Computed values

1. CsMgRbSn [Amm2]: HSE06 unit-cell edge length a 6.835 Å, b 11.90 Å, unit cell dimension c 9.094 Å
2. alpha-B2CuO6Sr2, neutral vacant O site (site 2 of 3), supercell size: 44 atoms, reference: pure elements: PBEsol ΔEf 3.94 eV
3. Al5Co4Ni3Ta2Ti2 [Cm]: PBEsol (remark: doubtful: the cell and its end members may not have kept one structure) ΔE_mix vs. Pmm2 TiTaCo2Al4 and Pmm2 TiTaCo2Ni4 78.02 meV per atom
4. Ni2Ti3W [P4/mmm]: PBEsol density of states within about 0.2 eV of the Fermi energy 1.156 states/eV per atom, G_VRH 56.71 GPa, polycrystalline Young's modulus (Hill) 153.8 GPa, elastic stiffness constant C11 251.1 GPa, elastic stiffness constant C12 164.3 GPa, elastic stiffness constant C13 134.0 GPa
5. (1 1 0)-oriented MnRh3Ti4 surface [P4/mmm], 6.3 Å slab: r2SCAN+rVV10 vacuum work function 4.45 eV
6. BiCaMnO6Sr [Cm]: r²SCAN total magnetic moment per atom 0.33 μ_B/atom
7. AgCaS4Ta [Cmcm], Ca-site La, 1 out of 4: SevenNet-0 (machine-learned potential) substitutional energy -0.93 eV
8. SrPt5 [P6/mmm], Ni substituting for Pt (6-fold site), 1 in 30: HSE06 density of states within about 0.4 eV of the Fermi energy 0.519 states/eV per atom
9. O4Sn3 [P21/c], Sn-site Ag (3-fold site), 1 out of 12: HSE06 (remark: doubtful: it includes the strain energy of another functional's geometry) substitutional energy 3.77 eV
10. AgGa2Sc2 [P4/mbm]: r2SCAN+D3(BJ)-ATM V/N 18.6 A^3/atom
11. UBiTe [P4/nmm], neutral Bi-on-U antisite, 24-atom cell, from the pure elements: MACE-MPA-0 (machine-learned potential) ΔEf 1.51 eV
12. Mg2Se2Te3Zn3 [R3m]: r²SCAN theoretical electronic band gap 1.20 eV